Simulation summary

formula  space group  method  result
LaGeS3  #14  r²SCAN  mean Bader charge on lanthanum atoms 1.99 e; mean Bader charge on germanium atoms 1.04 e; mean Bader charge on sulfur atoms -1.01 e
TlYVCl6  #163  r2SCAN+U+rVV10  mean Bader charge on thallium atoms 0.80 e; mean Bader charge on yttrium atoms 2.18 e; mean Bader charge on vanadium atoms 1.45 e; mean Bader charge on chlorine atoms -0.74 e
Cu3NiO(PO4)2  #14  r2SCAN+U  mean Bader charge on copper atoms 1.27 e; mean Bader charge on nickel atoms 1.45 e; mean Bader charge on phosphorus atoms 3.87 e; mean Bader charge on oxygen atoms -1.45 e
Ga2ZrCl6  #14  r2SCAN+rVV10  mean Bader charge on gallium atoms 0.78 e; mean Bader charge on zirconium atoms 2.43 e; mean Bader charge on chlorine atoms -0.67 e
RbInCl2F2  #123  r2SCAN+rVV10  mean Bader charge on rubidium atoms 0.88 e; mean Bader charge on indium atoms 2.09 e; mean Bader charge on chlorine atoms -0.71 e; mean Bader charge on fluorine atoms -0.78 e
Cs8AuBr3  R-3m  r2SCAN+rVV10  mean Bader charge on cesium atoms 0.54 e; mean Bader charge on gold atoms -0.99 e; mean Bader charge on bromine atoms -0.88 e
TaO2Cl  #63  r2SCAN+rVV10  mean Bader charge on tantalum atoms 2.99 e; mean Bader charge on oxygen atoms -1.19 e; mean Bader charge on chlorine atoms -0.60 e
Sr3Pt2Bi3  Cmcm  r2SCAN+rVV10  mean Bader charge on strontium atoms 1.37 e; mean Bader charge on platinum atoms -1.28 e; mean Bader charge on bismuth atoms -0.51 e